- third intermediate in the aqueous cleavage of the Si-O bond of Si(OH)F2-OSiH3 (a cluster model of SiO2) by acid hydrolysis with H3O⁺, 2 further explicit waters, etchant at 1 mol/L, associative path; at this point: adduct: B3LYP-D4/C-PCM Si-O distance (bond to the leaving group) 1.902 Å
- third transition state for neutral hydrolysis of the Si-O bond of Si(OSiH3)(OH)2-OSiH3, a cluster model of SiO2, in pure water, 6 further explicit waters, in pure water, associative path; at this point: Si-O breaks: B3LYP-D4/C-PCM Si-O distance (bond to the leaving group) 2.212 Å, magnitude of the imaginary frequency 122 cm-1
- intermediate, Si-O cleavage in Si(GeH3)3-OH by H2O with H3PO4 assistance (aq), cluster model of SiGe, 3 further explicit waters, etchant at 1 mol/L, associative path; at this point: adduct: B3LYP-D4/C-PCM Si-O distance (bond to the leaving group) 1.902 Å
- transition state in the aqueous cleavage of the Si-O bond of Si(C2H5)(CH3)2-OSiH3 (a cluster model of a silylated oxide or low-k film) by acid hydrolysis with H3O⁺, 3 further explicit waters, etchant at 1 mol/L, direct path with no adduct; at this point: Si-O forms, Si-O breaks and 2 H transfers: B3LYP-D4/C-PCM Si-O distance (bond to the leaving group) 1.876 Å, magnitude of the imaginary frequency 79 cm-1, Si-O distance (forming bond) 2.472 Å, angle between the forming bond and the bond to the leaving group 175 degrees
- TS1 for H3O⁺ acid hydrolysis of the Si-O bond in Si(OSiH3)F2-OSiH3, a SiO2 cluster model, in water, 6 further explicit waters, etchant at 1 mol/L, associative path; at this point: Si-O forms: B3LYP-D4/C-PCM Si-O distance (bond to the leaving group) 1.610 Å, magnitude of the imaginary frequency 157 cm-1, Si-O distance (forming bond) 2.303 Å, angle between the forming bond and the bond to the leaving group 82 degrees
- transition state in the aqueous cleavage of the Si-O bond of Si(C(CH3)3)(CH3)2-OSiH3 (a cluster model of a silylated oxide or low-k film) by HF2⁻, 3 further explicit waters, etchant at 1 mol/L, direct path with no adduct; at this point: Si-F forms, Si-O breaks and H transfer: B3LYP-D4/C-PCM Si-O distance (bond to the leaving group) 1.812 Å, magnitude of the imaginary frequency 110 cm-1, Si-F distance (forming bond) 2.289 Å, angle between the forming bond and the bond to the leaving group 173 degrees
- first Si-O hydrolysis transition state (SiO2 cluster model SiF3-OSi(OH)3, aqueous), 4 further explicit waters, in pure water, associative path; at this point: Si-O forms: B3LYP-D4/C-PCM (remark: the vibrations don't confirm a saddle) Si-O distance (bond to the leaving group) 1.585 Å, Si-O distance (forming bond) 2.379 Å, angle between the forming bond and the bond to the leaving group 82 degrees
- the second transition state in the aqueous cleavage of the Si-O bond of Si(OSiH3)F2-OSiH3 (a cluster model of SiO2) by H3PO4, 6 further explicit waters, etchant at 1 mol/L, associative path; at this point: 3 H transfers: B3LYP-D4/C-PCM Si-O distance (bond to the leaving group) 1.806 Å, magnitude of the imaginary frequency 396 cm-1